Simulation summary

[r2SCAN+rVV10] perovskite-type BaTiO3 in which lanthanum replaces 4 of the barium atoms and aluminum replaces 4 of the titanium atoms in 8 formula units, one special quasirandom structure, stress-free (remark: not checked against measurements): energy of formation from the perovskites, 0.5 BaTiO3 + 0.5 LaAlO3 = 175.2 meV per formula unit